DFT results

Formula & Space group & Theory & Remark & Formation enthalpy [eV/atom] \\
\hline
LaAgO & P4/nmm & HSE06 hybrid DFT & - & -2.0 \\
ScIrCoIn & F-43m & DFT (PBEsol) & - & -0.4 \\
Pb$_{4}$SSe$_{2}$Te & No. 123 & DFT (PBEsol) & - & -0.5 \\
double perovskite Ba$_{2}$LuO$_{6}$Ta & - & vdW-DF-cx & - & -3.6 \\
AsSb$_{2}$Sc$_{4}$Te & No. 65 & DFT (PBEsol) & - & -1.2 \\
Bi2S2Te & I4/mmm & r2SCAN+D3(BJ) & - & -0.2 \\
InN$_{3}$ScY & No. 107 & r2SCAN meta-GGA & - & -1.3 \\
AuCa$_{2}$Zn$_{3}$ & No. 166 & DFT (PBEsol) & - & -0.4 \\
MgRu$_{2}$Sc$_{3}$ & No. 123 & PET-MAD-S 1.6 (machine-learned potential) & - & -0.5 \\
Cs2I2S5O & Cm & DFT-LDA & doubtful: it includes the strain energy of another functional's geometry & -0.4 \\
RbScSe$_{2}$ & No. 166 & WC & - & -1.6 \\
Ag$_{4}$S$_{5}$Se$_{3}$Si$_{2}$Zn$_{2}$ & No. 1 & SCAN & doubtful: it includes the strain energy of another functional's geometry & -0.5 \\